SiO2(101) surface (α-cristobalite) bearing 4.9 OH/nm² as single silanols, reaction O-Mo(NtBu)2(NMe2)* + H → O-Mo(NtBu)2* + HNMe2 (ligand's removal by a hydrogen atom; following O-H* + Mo(NtBu)2(NMe2)2 → O-Mo(NtBu)2(NMe2)* + HNMe2; the grafted Mo is bonded to one O of the surface), A = 1.63 nm² per surface cell by ωB97M-V//r2SCAN+rVV10 (remark: not checked against measurements; the surface has already gained unpaired spins) => activation energy from the adsorbed state 0.31 eV